First-principles data

At the HSE06 (partly with r²SCAN force constants) + T-matrix and Boltzmann transport level, an As atom occupying an O lattice site (As(O)) in corundum-type Ga2O3 (charge +5, As relaxed off the site, like an interstitial beside a vacancy, no free-carrier scattering, 1e20 defects/cm³, averaged over directions) (remark: the same calculation in r2SCAN missed its lab check on dopants that give free carriers; the defect's scattering is probably a little low; rough, as a distortion around the defect is nearly unstable) shows a reduction of the lattice thermal conductivity at 300 K of 46 % and an added thermal resistivity at 300 K of 58 m K/kW.

At the HSE06 (partly with r²SCAN force constants) + T-matrix and Boltzmann transport level, As on Se's site in zinc-blende ZnSe (F-43m) (charge -1, no free-carrier scattering, 1e20 defects/cm³) (remark: the same calculation in r2SCAN missed its lab check on dopants that give free carriers; the defect's scattering is probably a little low; the change in the bonds probably reaches beyond the atoms calculated) shows a reduction of the lattice thermal conductivity at 300 K of 6.0 % and an added thermal resistivity at 300 K of 3.6 m K/kW.

According to PBEsol (partly with r²SCAN force constants) + T-matrix and Boltzmann transport, a Pt atom occupying a Zn lattice site (Pt(Zn)) in wurtzite ZnO (P6_3mc) (charge -1, 1 unpaired electron, Pt relaxed off the site, no free-carrier scattering, 1e20 defects/cm³, averaged over directions) (remark: the same calculation in r2SCAN missed its lab check on dopants that give free carriers; the defect's scattering is probably a little low; leaves out scattering by the defect's spin or reorientation) has a reduction of the lattice thermal conductivity at 300 K of 59 % and an added thermal resistivity at 300 K of 31 m K/kW.

At the r²SCAN + T-matrix and Boltzmann transport level, an Er atom occupying a Si lattice site (Er(Si)) in 4H-SiC (P6_3mc) (4H polytype, quasi-cubic (k) Si site, charge +1, 2 unpaired electrons, no free-carrier scattering, 1e20 defects/cm³, averaged over directions) (remark: this method missed its lab check on dopants that give free carriers; the defect's scattering is probably a little low; leaves out scattering by the defect's spin or reorientation; rough, as its electronic state depends on the k-points; sensitive to a small gap between the defect's levels) shows a reduction of the lattice thermal conductivity at 300 K of 72 % and an added thermal resistivity at 300 K of 5.9 m K/kW.

According to PBEsol (partly with r²SCAN force constants) + T-matrix and Boltzmann transport, Fe at an interstitial site (Fe(i)) in Al1 Sb1 (F-43m) (charge +1, 3 unpaired electrons, no free-carrier scattering, 1e20 defects/cm³) (remark: the same calculation in r2SCAN missed its lab check on dopants that give free carriers; the defect's scattering is probably a little low; leaves out scattering by the defect's spin or reorientation; sensitive to a small gap between the defect's levels) has a reduction of the lattice thermal conductivity at 300 K of 45 % and an added thermal resistivity at 300 K of 20 m K/kW.

According to r²SCAN + T-matrix and Boltzmann transport, Na at an interstitial site (Na(i)) in rock-salt MgO (charge +1, no free-carrier scattering, 1e20 defects/cm³) (remark: this method missed its lab check on dopants that give free carriers; the defect's scattering is probably a little low; may not be converged in the phonon mesh) has a reduction of the lattice thermal conductivity at 300 K of 36 % and an added thermal resistivity at 300 K of 10 m K/kW.

According to r²SCAN + T-matrix and Boltzmann transport, a substitutional Ir dopant (Ir(C)) in cubic diamond (C) (charge -1, no free-carrier scattering, 1e20 defects/cm³) (remark: this method missed its lab check on dopants that give free carriers) has a reduction of the lattice thermal conductivity at 300 K of 85 % and an added thermal resistivity at 300 K of 2.5 m K/kW.

According to PBEsol (partly with r²SCAN force constants) + T-matrix and Boltzmann transport, Cr at an interstitial site (Cr(i)) in c-BN (neutral, 1e20 defects/cm³) (remark: the same calculation in r2SCAN missed its lab check; may not be converged in the phonon mesh; from a small supercell, whose images affect the defect strongly; rough, as a distortion around the defect is nearly unstable) has a reduction of the lattice thermal conductivity at 300 K of 80 % and an added thermal resistivity at 300 K of 4.5 m K/kW.

According to HSE06 (partly with r²SCAN force constants) + T-matrix and Boltzmann transport, a S atom occupying a N lattice site (S(N)) in β-Si3N4 (2c (on the threefold axis) N site, charge -1, no free-carrier scattering, 1e20 defects/cm³, averaged over directions) (remark: the same calculation in r2SCAN missed its lab check on dopants that give free carriers; the defect's scattering is probably a little low; this method makes the pure crystal's conductivity far too high; a defect's relative effect may be much too large) has a reduction of the lattice thermal conductivity at 300 K of 50 %.

According to PBEsol (partly with r²SCAN force constants) + T-matrix and Boltzmann transport, a Cl atom occupying a P lattice site (Cl(P)) in ZB InP (neutral, Cl relaxed off the site, like an interstitial beside a vacancy, 1e20 defects/cm³) (remark: the same calculation in r2SCAN missed its lab check; rough, as an atom is too loosely held to be harmonic) has a reduction of the lattice thermal conductivity at 300 K of 77 % and an added thermal resistivity at 300 K of 66 m K/kW.

At the HSE06 (partly with r²SCAN force constants) + T-matrix and Boltzmann transport level, a P atom occupying an O lattice site (P(O)) in monoclinic HfO2 (P2_1/c) (threefold O site, charge +1, P relaxed off the site, like an interstitial beside a vacancy, no free-carrier scattering, 1e20 defects/cm³, averaged over directions) (remark: the same calculation in r2SCAN missed its lab check on dopants that give free carriers; the defect's scattering is probably a little low; the host's anharmonic force constants fit less well than usual) shows a reduction of the lattice thermal conductivity at 300 K of 22 % and an added thermal resistivity at 300 K of 22 m K/kW.

At the HSE06 (partly with r²SCAN force constants) + T-matrix and Boltzmann transport level, Fe at an interstitial site (Fe(i)) in wurtzite GaN (P6_3mc) (charge +2, 4 unpaired electrons, no free-carrier scattering, 1e20 defects/cm³, averaged over directions) (remark: the same calculation in r2SCAN missed its lab check on dopants that give free carriers; the defect's scattering is probably a little low; leaves out scattering by the defect's spin or reorientation; the force constants are rough) shows a reduction of the lattice thermal conductivity at 300 K of 62 % and an added thermal resistivity at 300 K of 7.0 m K/kW.

At the PBEsol (partly with r²SCAN force constants) + T-matrix and Boltzmann transport level, a Mn atom occupying a Ga lattice site (Mn(Ga)) in Ga1 In1 O4 Zn1 (R3m) (ordered model, neutral, 4 unpaired electrons, 1e20 defects/cm³, averaged over directions) (remark: the same calculation in r2SCAN missed its lab check; leaves out scattering by the defect's spin or reorientation; the real, disordered material conducts heat much less well; probably a little high, from the phonon mesh) shows a reduction of the lattice thermal conductivity at 300 K of 3.2 % and an added thermal resistivity at 300 K of 1.4 m K/kW.

According to HSE06 (partly with r²SCAN force constants) + T-matrix and Boltzmann transport, V_O in monoclinic ZrO2 (threefold O site, neutral, 1e20 defects/cm³, averaged over directions) (remark: the same calculation in r2SCAN missed its lab check; the change in the bonds probably reaches beyond the atoms calculated; the host's anharmonic force constants fit less well than usual; a lower structure may have been missed; this charge state may not be the stable one) has a reduction of the lattice thermal conductivity at 300 K of 9.9 % and an added thermal resistivity at 300 K of 10 m K/kW.

According to HSE06 (partly with r²SCAN force constants) + T-matrix and Boltzmann transport, Fe at an interstitial site (Fe(i)) in 2H-AlN (charge +3, 1 unpaired electron, no free-carrier scattering, 1e20 defects/cm³, averaged over directions) (remark: the same calculation in r2SCAN missed its lab check on dopants that give free carriers; the defect's scattering is probably a little low; leaves out scattering by the defect's spin or reorientation) has a reduction of the lattice thermal conductivity at 300 K of 55 % and an added thermal resistivity at 300 K of 3.6 m K/kW.